Q: What does r2SCAN give for a neutral carbon-site vacancy (VC) in RuCo2AlC in P4/mmm, tetragonal (supercell of 30 atoms)?
A: The density of states within about 0.4 eV of the Fermi energy is 0.565 states/eV per atom, the electron spin polarization in an energy window around EF is -48.20 %, the total spin moment per cell is 10.05 μ_B and the highest spin magnetic moment among all atomic sites is 1.178 μ_B.

Q: What does r²SCAN+rVV10 give for Li substituting for Cu in Au3Cu2 in I4/mmm (1 in 10)?
A: The density of states within about 0.4 eV of the Fermi energy is 0.247 states/eV per atom.